Computed values

Within MACE-MPA-0 (machine-learned potential), a (100) slab of Ni₂Pt (space group C2/m) (d_slab = 7.7 Å) is found to have a surface energy γ of 2.26 J m⁻².

A (110) slab of Hf₅Zn (space group P4/mmm) (d_slab = 8.9 Å) was studied in HSE06 (remark: doubtful: it includes the strain energy of another functional's geometry), where its surface energy γ equals 1.78 J m⁻².

The (11-20) surface of Ni3GeSi (space group P-6m2) (11.4 Å film) was studied in vdW-DF (remark: doubtful: it includes the strain energy of another functional's geometry), where its surface energy γ equals 1.39 J m⁻².

Within PET-OMAD-S (machine-learned potential), a (101) slab of Bi₂PdY (space group P4/nmm) (d_slab = 8.2 Å) is found to have a surface energy γ of 0.72 J m⁻².

Within optB88-vdW, a (010) slab of antimony(III) selenide (Sb₂Se₃) (space group P2₁/m) (d_slab = 4.0 Å) (remark: doubtful: it includes the strain energy of another functional's geometry) is found to have a surface energy γ of 0.24 J m⁻².

Within r2SCAN, the (111) surface of Y6Al2N (space group Fm-3m) (21.9 Å film) is found to have a surface energy γ of 1.10 J m⁻².

A (10-10) slab of AgAuPd₂Sn₄ (space group P-3m1) (d_slab = 10.8 Å) was studied in HSE06 (remark: doubtful: it includes the strain energy of another functional's geometry), where its surface energy γ equals 0.83 J m⁻².

The (10-10) surface of Mn2ZnO6 (space group P-31m) (12.4 Å film) was studied in PET-OMat-S (machine-learned potential), where its surface energy γ equals 0.84 J m⁻².

Within PET-OMat-S (machine-learned potential), a (001) slab of AgAu₂CuSn₂ (space group Immm) (d_slab = 13.5 Å) is found to have a surface energy γ of 0.54 J m⁻².

Within BEEF-vdW, a (100) slab of Ga₄InSb₅ (space group Imm2) (d_slab = 8.8 Å) (remark: doubtful: it includes the strain energy of another functional's geometry) is found to have a surface energy γ of 0.44 J m⁻².

Within r2SCAN, the (001) surface of MnPd4 (space group I4/m) (7.8 Å film) (remark: not the ground state) is found to have a surface energy γ of 1.69 J m⁻².

A (001) slab of InN₃Sc₂ (space group Cmcm) (d_slab = 6.8 Å) was studied in r²SCAN+D3(BJ)-ATM, where its surface energy γ equals 1.38 J m⁻².

The (110) surface of full-Heusler TiMn2Ge (space group Fm-3m) (8.2 Å film) was studied in PBEsol (remark: doubtful), where its surface energy γ equals 2.29 J m⁻².

A (010) slab of silver aluminum disulfide (AgAlS₂) (space group Pna2₁) (d_slab = 3.9 Å) was studied in LDA (remark: doubtful: it includes the strain energy of another functional's geometry), where its surface energy γ equals 0.54 J m⁻².

Within r2SCAN, a (110) slab of BiRu₂Sc (space group Fm-3m) (d_slab = 6.8 Å) is found to have a surface energy γ of 1.64 J m⁻².

A (010) slab of Cu₇Pt₃ (space group C2/m) (d_slab = 3.7 Å) was studied in MEAM (force field), where its surface energy γ equals 1.53 J m⁻².